Calculated properties

With DFT (r2SCAN), we obtain for Ca2MgC3P2 (space group No. 164) a shear modulus of 47 GPa and a Young's modulus of 117 GPa.